With HSE06 on a learned potential's paths, we obtain for La diffusion via vacancies in La<sub>2</sub>Zr<sub>2</sub>O<sub>7</sub> (lanthanum zirconium oxide) in Fd-3m, cubic (ion charge: 3, path: the easiest) a migration barrier of 2.65 eV. Calculations on a substitutional Si impurity at the Ga site (Si<sub>Ga</sub>) in Ga<sub>4</sub>TiO<sub>8</sub> in C2/m, monoclinic (Wyckoff position 4i (0.46, 0, 0.29), at the chemical potential limit that most favours the defect) with r²SCAN with HSE06 band edges (remark: further charges may be stable) yield a formation energy with Fermi level at valence band top (charge +1) of -3.27 eV and a formation energy with Fermi level at valence band top (charge 0) of 0.22 eV. Calculations on a Se interstitial (Se<sub>i</sub>) in příbramite (copper antimony diselenide) in Pnma, orthorhombic with hybrid DFT (HSE06) yield a transition level above valence band (+1/0) of 0.22 eV, a transition level below conduction band (+1/0) of 0.99 eV, a transition level above valence band (0/-2) of 1.03 eV and a transition level below conduction band (0/-2) of 0.18 eV. With hybrid DFT (HSE06), we obtain for the (100) facet of C<sub>28</sub>H<sub>28</sub>CdCl<sub>2</sub>N<sub>8</sub> in P-1, triclinic (outermost layer half a plane of H, subsurface CH, CH (out of C<sub>2</sub>H<sub>3</sub>Cl), C (out of 3 C), H, C, CH, 2 C (out of 3 C), CH<sub>2</sub>Cl (out of C<sub>2</sub>H<sub>3</sub>Cl), H, H, H, C<sub>2</sub>N<sub>2</sub>, half a plane of H and H, from the bulk band edges) an ionization energy of 5.95 eV. With r²SCAN with HSE06 band edges, we obtain for a substitutional Cd impurity at the Ag site (Cd<sub>Ag</sub>) in Ag<sub>2</sub>SO<sub>3</sub> (silver(I) sulfite) in P2<sub>1</sub>/c, monoclinic (crystallographic site 4e, x/a = 0.37, y/b = 0.11, z/c = 0.56) a transition level above valence band (+1/0) of 2.31 eV, a transition level below conduction band (+1/0) of 1.20 eV, a transition level above valence band (0/-1) of 2.36 eV and a transition level below conduction band (0/-1) of 1.15 eV. Calculations on a Mg vacancy defect (Vac<sub>Mg</sub>) in Mg<sub>2</sub>Al<sub>2</sub>S<sub>5</sub> in P-3m1, trigonal with r²SCAN+rVV10 with HSE06 band edges (remark: further charges may be stable) yield a zero phonon line (electron capture at charge -1) of 1.63 eV, a relaxation energy (electron capture at charge -1) of 0.59 eV, a mean phonon energy (electron capture at charge -1) of 42 meV, a lower bound on the Huang Rhys factor (electron capture at charge -1) of 14.2, a classical barrier to nonradiative capture (electron capture at charge -1) of 0.45 eV and an emission peak if radiative (electron capture at charge -1) of 1.03 eV. Calculations on an electron trapped by its own lattice distortion in Ba<sub>3</sub>Si<sub>2</sub>B<sub>6</sub>O<sub>16</sub> in P-1, triclinic with DFT (r2SCAN) (remark: the carrier may be free) yield a trapping energy of 1.58 eV, a level below conduction band of 4.42 eV and a distortion energy of 2.84 eV. With r²SCAN+U, we obtain for the (112) facet of orthorhombic gallium iron oxide (outermost layer half a plane of O, subsurface O, Ga, Ga, 2 O (out of 3 O) and FeO and, on the other side, outermost layer O (out of 3 O), subsurface GaO, half a plane of O and Fe<sub>2</sub>O<sub>4</sub>) a mean surface energy of 1.37 J/m² and a mean tensile surface stress averaged over directions of 0.9 N/m. Calculations on the (001) facet of CoMoTeO<sub>6</sub> in P2<sub>1</sub>2<sub>1</sub>2, orthorhombic (outermost layer 2 O, subsurface Mo, from the bulk band edges) with hybrid DFT (HSE06) yield an electron affinity of 4.60 eV. Calculations on the C–Si complex (C<sub>O</sub>–Si<sub>Hf</sub>) in m-hafnium(IV) oxide with hybrid DFT (HSE06) yield a binding energy (positive if they attract) (C_O(+4) + Si_Hf(0) → C_O–Si_Hf(+4)) of 2.97 eV, a binding energy (positive if they attract) (C_O(+3) + Si_Hf(0) → C_O–Si_Hf(+3)) of 3.04 eV, a binding energy (positive if they attract) (C_O(+2) + Si_Hf(0) → C_O–Si_Hf(+2)) of 3.32 eV and a binding energy (positive if they attract) (C_O(-2) + Si_Hf(0) → C_O–Si_Hf(-2)) of 1.33 eV. With DFT (r2SCAN), we obtain for the (011) facet of Sr<sub>4</sub>Cu<sub>3</sub>Mn<sub>2</sub>O<sub>4</sub>S<sub>4</sub> in Ibam, orthorhombic (outermost layer half a plane of Mn, subsurface S) a work function of 3.32 eV. With DFT (r2SCAN), we obtain for the (101) facet of LaAg<sub>2</sub>InF<sub>8</sub> in P2/m, monoclinic (outermost layer F, subsurface F and 2 F, from the bulk band edges) an electron affinity of 4.94 eV. Calculations on interstitial C next to interstitial N in diamond cubic Si in Fd-3m with hybrid DFT (HSE06) (remark: at or just beyond a band edge in HSE06) yield a transition level above valence band (+1/0) of -0.10 eV and a transition level below conduction band (+1/0) of 1.24 eV. With r²SCAN with HSE06 band edges, we obtain for an Y vacancy defect (Vac<sub>Y</sub>) in Ba<sub>2</sub>YTaO<sub>6</sub> (barium yttrium tantalate) in Fm-3m, cubic (in the growth environment that most promotes this defect) (remark: The perfect crystal gains by a distortion that a defect or a carrier set off in another calculation, so it is probably unstable at 0 K, and these numbers are for the undistorted form) a formation energy with Fermi level in mid gap of 0.29 eV. Calculations on the (010) facet of SrP<sub>2</sub> in P2<sub>1</sub>/c, monoclinic (outermost layer half a plane of Sr, subsurface P, from the bulk band edges) with hybrid DFT (HSE06) yield an electron affinity of 1.76 eV. Calculations on an O vacancy defect (Vac<sub>O</sub>) in Bi<sub>6</sub>TeO<sub>12</sub> in R-3, rhombohedral (18f lattice site located at 0.04, 0.2, 0.39) with r²SCAN+rVV10 with HSE06 band edges (remark: further charges may be stable) yield a transition level above valence band (+2/0) of 2.06 eV and a transition level below conduction band (+2/0) of 1.46 eV. Calculations on the (100) facet of MgTiN<sub>2</sub> in I4<sub>1</sub>/amd, tetragonal (outermost layer MgTiN<sub>2</sub>, subsurface MgTiN<sub>2</sub>) with DFT (r2SCAN) yield a tensile surface stress averaged over directions of 2.9 N/m. With r²SCAN+rVV10, we obtain for the (01-12) facet of MnPSe<sub>3</sub> (manganese selenophosphate) in R-3, rhombohedral (outermost layer P, subsurface 2 Se) a filled surface states above valence top of 0.17 eV, an empty surface states below conduction bottom of 0.80 eV and a tensile surface stress averaged over directions of 0.5 N/m. With r²SCAN with HSE06 band edges, we obtain for a Cu antisite on the Ca site (Cu<sub>Ca</sub>) in CaCuSb in P6<sub>3</sub>/mmc, hexagonal (in the growth environment that most promotes this defect) a formation energy with Fermi level at valence band top (charge 0) of 0.83 eV and a formation energy with Fermi level at valence band top (charge -1) of 0.83 eV. With hybrid DFT (HSE06), we obtain for a substitutional N impurity at the S site (N<sub>S</sub>) in BiIn<sub>2</sub>GaS<sub>6</sub> in P2<sub>1</sub>/m, monoclinic (crystallographic site 2e, x/a = 0.46, y/b = 0.25, z/c = 0.73) (remark: further charges may be stable) a transition level above valence band (+3/+1) of 0.59 eV, a transition level below conduction band (+3/+1) of 2.12 eV, a transition level above valence band (+1/-1) of 0.66 eV and a transition level below conduction band (+1/-1) of 2.06 eV. With r²SCAN+rVV10, we obtain for NbSe<sub>3</sub> (niobium triselenide) in P2<sub>1</sub>/m, monoclinic an exfoliation energy of 26.9 meV/Å², an exfoliation energy of 62 meV/atom, a layer states at Fermi level of 0.32 per eV per atom, a layer work function of 4.79 eV and a layer thickness between outermost nuclei of 6.15 Å. Calculations on the S–H complex (S<sub>O</sub>–H<sub>i</sub>) in beta-gallium sesquioxide with hybrid DFT (HSE06) (remark: S_O–H_i(+5) may not be converged; the host may rearrange around S_O–H_i(+5); shallow levels aren't counted) yield a highest stable charge of 5 e. With r²SCAN with HSE06 band edges, we obtain for interstitial H in CaSe2O5 in Pbca a unpaired electrons (charge +1) of 0.00, a unpaired electrons (charge 0) of 1 and a unpaired electrons (charge -1) of 0.00. Calculations on the (011) facet of LaY<sub>7</sub>O<sub>12</sub> in I2<sub>1</sub>2<sub>1</sub>2<sub>1</sub>, orthorhombic (outermost layer O, subsurface YO, from the bulk band edges) with DFT (r2SCAN) yield an ionization energy of 4.87 eV.